1. reaction N2H4* → 2 NH2* on Ru(10-15) precovered with 2.2 tmm per nm², 1.35 nm² cell, tmm: trimethylenemethane: rev-vdW-DF2 (remark: this method missed its lab check on clean surfaces' barriers; the layer has a lower arrangement that the search missed; counts from the reactant's rearranged layer; the search may have missed a lower arrangement of the layer; any barrier to entering the layer is left out) transition-state energy relative to the gas-phase reactant -1.31 eV
2. reaction Ir(C2H4)2(Cp)* → Ir(cyclo[CCHCHCHCH])(C2H4)2* + H* on Ir(211) precovered with 7.7 O per nm², slab cell with a surface area of 1.82 nm²: r2SCAN+rVV10//rev-vdW-DF2 (remark: the same calculation in rev-vdW-DF2 missed its lab check on clean surfaces' barriers; any barrier to entering the layer is left out) transition-state energy relative to the gas-phase reactant -1.61 eV
3. bond-breaking step MoF₅* → MoF₄* + fluorine adatom on molybdenum (110) with a preadsorbed CH₃ density of 7.1 nm⁻², slab cell with a surface area of 1.12 nm²: optB88-vdW//rev-vdW-DF2 (remark: the same calculation in rev-vdW-DF2 missed its lab check on clean surfaces' barriers; the barrier may be too high, as the path starts above the reactants' lowest state) transition-state energy relative to the gas-phase reactant -2.23 eV, difference in gas-referenced transition-state energy between the covered and clean surfaces (covered − clean) 1.77 eV
4. surface reaction Rh(acac)(CO)₂* → Rh(CH₃C(O)CHC(CH₂)O)(CO)₂* + H* on the Rh(211) surface carrying 11.2 preadsorbed B per square nanometre, 1.78 nm² cell, acac: acetylacetonate: rev-vdW-DF2 (remark: this method missed its lab check on clean surfaces' barriers) transition-state energy relative to the gas-phase reactant -2.86 eV